trigonal Nb3Co2Cu (space group P-3m1), +1% [11-20] uniaxial strain by HISS -> density of states within about 0.2 eV of the Fermi energy 0.493 states/eV per atom, energy relative to the unstrained structure 1.194 meV per atom, uniaxial tensile stress (negative in compression) 2.715 GPa
tetragonal FeCo2PdN (space group P4/mmm) by DFT-HSE06 -> density of states within about 0.2 eV of the Fermi energy 0.241 states/eV per atom, spin polarization ratio near the Fermi energy -70.02 %, max. atomic spin moment ms 3.297 μB